Computed values

Within r2SCAN+rVV10//rev-vdW-DF2, the reaction CH3CNHCH3* → CH3CNHCH2* + H* on Rh(111) (remark: the same calculation in rev-vdW-DF2 missed its lab check; the slab's lower magnetic state isn't used) is found to have an activation barrier relative to the adsorbed reactant of 0.82 eV. scission of surface-bound RuO3(OH) into surface-bound RuO3 and OH on Ru(0001) was studied in optB88-vdW//rev-vdW-DF2 (remark: the same calculation in rev-vdW-DF2 missed its lab check), where its activation barrier relative to the adsorbed reactant equals 0.10 eV. Within r2SCAN+rVV10//rev-vdW-DF2, scission of surface-bound Mo(CH2CHCH2)(CO) into surface-bound Mo(CO) and CH2CHCH2 on Mo(110) (remark: the same calculation in rev-vdW-DF2 missed its lab check) is found to have an activation barrier relative to the adsorbed reactant of 0.68 eV. the decomposition of a surface-bound C6 chain to 2 CCC adsorbates on the (111) surface of iridium (chain-C6: a chain of bare carbon atoms) was studied in rev-vdW-DF2 (remark: this method missed its lab check), where its activation barrier relative to the adsorbed reactant equals 2.16 eV.